{"compound": "Pb2Hg4SSe5", "space_group": "P3m1", "method": "HSE06", "calculated band gap [eV]": 0.53}
{"compound": "LaZnGeI", "space_group": "R-3m", "method": "OFR2", "calculated smallest direct gap [eV]": 0.921}
{"compound": "Y6Cu6InGe2", "space_group": "C2/m", "system": "P = 15 GPa", "method": "PET-OMat-S (machine-learned potential)", "volume [Å³/atom]": 17.4}
{"compound": "LiVPO5", "space_group": "C2/m", "method": "r2SCAN", "density [g/cm³]": 2.679, "mean distance to the nearest neighbour [Å]": 1.639, "lattice constant a [Å]": 14.53, "lattice constant b [Å]": 5.827, "lattice constant c [Å]": 5.041, "β of the conventional cell [°]": 101.2}